Calculated properties

4H-SiC(000-1) with bilayer-height steps and H termination away from the reaction site, reaction CH3* + H* → CH2* + H2(g) (elimination from an adsorbed fragment; the group's H leaves with the other site's H, and its C atom bonds to that site) at two neighbouring atoms of a step's edge (Si-CH3 and Si-H), 2.62 nm² surface cell / transition-state theory on r2SCAN+rVV10 (remark: not checked against measurements) / log k (base 10, s⁻¹), 1100 °C: -0.2 / log k (base 10, s⁻¹), 1350 °C: 2.0 / log k (base 10, s⁻¹), 1600 °C: 3.6
otherwise H-terminated Si(110), reaction AsH2C(CH3)3(g) → AsHC(CH3)3* + H* (dissociative adsorption) at two bonded surface atoms (bare Si and bare Si), 1.25 nm² surface cell / transition-state theory on r2SCAN+rVV10 (remark: this method missed its lab check on barriers) / log10(k/s⁻¹) from the adsorbed state at 400 °C: 9.6 / log10(k/s⁻¹) from the adsorbed state at 600 °C: 10.4 / log10(k/s⁻¹) from the adsorbed state at 800 °C: 10.9 / log10(k/s⁻¹) from the adsorbed state at 1000 °C: 11.3
bare Mo(110) facet, reaction HfCl4 → HfCl3* + Cl* (dissociative adsorption), 1.12 nm² surface cell / transition-state theory on r2SCAN+rVV10 (remark: this method missed its lab check on barriers) / log10(k/s⁻¹) from the adsorbed state at 100 °C: 11.6 / log10(k/s⁻¹) from the adsorbed state at 200 °C: 11.8 / log10(k/s⁻¹) from the adsorbed state at 300 °C: 11.8 / log10(k/s⁻¹) from the adsorbed state at 400 °C: 11.9
adsorbate-free NiO(100), etch step *OH + *OH → *O + H2O(g) (H2O forming from OH and a neighbouring OH; once the site has reacted with 2 HCl), 1.38 nm² surface cell / transition-state theory on rev-vdW-DF2//r2SCAN+rVV10 (remark: not checked against measurements; no Hubbard U; the initial surface may have a lower form) / base-10 logarithm of the rate constant over the barrier, in s⁻¹, at 25 °C: -0.1 / base-10 logarithm of the rate constant over the barrier, in s⁻¹, at 250 °C: 5.6 / base-10 logarithm of the rate constant over the barrier, in s⁻¹, at 600 °C: 8.6